| Compound | Case | Functional | Remark | Result |
|---|---|---|---|---|
| TiN/o-Hf0.5Zr0.5O2/TiN stack in short circuit ((001)-oriented Pca2_1 film, Ti-terminated (111) electrodes) | 8 cation planes thick, ordered alloy, rock-salt TiN strained to fit the film, abrupt single-domain model, polarization counted from cubic fluorite, with Nb in place of all the outermost cations and 1/2 O added for each outermost cation at its top interface, polarized toward the top interface | r²SCAN+rVV10 | not checked against measurements | out-of-plane polarization P_z of the film's central structure, evaluated at zero field with cubic fluorite as the reference 57.5 μC/cm2; electric displacement D at the film center 58.4 μC/cm2; out-of-plane strain ε_zz in the middle of the film (vs. bulk at the same in-plane lattice constants) -0.1 %; average out-of-plane polar displacement of cations relative to anions in the bulk 0.29 Å |
| Pca2_1 Hf0.5Zr0.5O2(111) ferroelectric capacitor with Pt(111) electrodes under short-circuit boundary conditions | 6 cation planes thick, ordered alloy, fcc Pt strained to fit the film, abrupt single-domain model, polarization counted from cubic fluorite, with 1 O removed for each outermost cation at its top interface, polarized toward the top interface | r²SCAN+rVV10 | not checked against measurements; an electrode reconstructed; the film became polar in the plane at an interface | out-of-plane polarization P_z of the film's central structure, evaluated at zero field with cubic fluorite as the reference 18.9 μC/cm2; electric displacement D at the film center 15.8 μC/cm2; out-of-plane strain ε_zz in the middle of the film (vs. bulk at the same in-plane lattice constants) 0.3 % |